Computed values

Task: estimate the r2SCAN on r2SCAN+rVV10 geometries result for a free-standing (001) slab of polar orthorhombic (Pca21) HfO2 with 6 cation layers (polar axis c, 1×2 cell, with 2 × (OH⁻ added on the positive face and H⁺ added on the negative face), doped with 1 Mg for Hf and 1 O vacancy per 52 Å² cell, dopants in the middle layers) (remark: not checked against measurements; the doped film is only metastable).
Answer: solution energy (taking up rock-salt MgO and giving off monoclinic HfO2) 0.800 eV per Mg